DFT results

* bare Co(0001) surface, reaction CoCp(CO)2 → Co(C5H5)(CO)* + CO* (CoCp(CO)2 = dicarbonyl(cyclopentadienyl)cobalt), 0.84 nm² cell: r²SCAN+rVV10 d$_{TS}$(Co–C) of the bond cleaved in the reaction 2.41 angstrom, lower limit of the transition-state imaginary frequency 87 1/cm, ZPE correction to the transition-state energy, relative to the separated reactants -0.10 eV